Calculated properties

GGA-PBEsol gives Sn2CrTe2F2 (space group P-4m2, No. 115) (+3% biaxial strain in the (001) plane) (remark: not the ground state) a density of electronic states g(E) within roughly 0.4 eV on either side of the Fermi level of 0.582 states/eV per atom, a maximum site-projected spin moment of 3.380 Bohr magnetons, a total energy per atom referenced to zero strain of 6.936 meV atom⁻¹ and a ⟨σ∥⟩ (tension positive) of 1.456 GPa.
vdW-DF predicts that Mn3IrRhSe8 (space group Cm, No. 8) (remark: not the ground state) has a density of electronic states g(E) within roughly 0.4 eV on either side of the Fermi level of 0.357 states/eV per atom, a near-EF spin polarization of 8.46 % and a maximum site-projected spin moment of 4.187 Bohr magnetons.